Simulation summary

Within DFT (LDA), a neutral In vacancy (next to 3 Ca, 6 In and 3 Pd) in intermetallic CaPdIn₄ (P2₁/m, monoclinic) (24-atom cell) is found to have a density of states within about 0.4 eV of the Fermi energy of 0.445 states/eV per atom.
A neutral Ni vacancy in intermetallic ZrNiCuZn (F4̄3m, cubic) (32-atom cell) was studied in DFT-PBEsol, where its density of states within about 0.4 eV of the Fermi energy equals 0.684 states/eV per atom.
Within MS-PBEl, Ba3MgAg2 (P4/mmm) is found to have a density of states within about 0.4 eV of the Fermi energy of 0.880 states/eV per atom.
Within DFT-HSE06, a neutral Ca-on-Ni antisite in intermetallic CaNi₄Al₈ (C2/m, monoclinic) (26-atom cell) is found to have a density of states within about 0.4 eV of the Fermi energy of 0.254 states/eV per atom.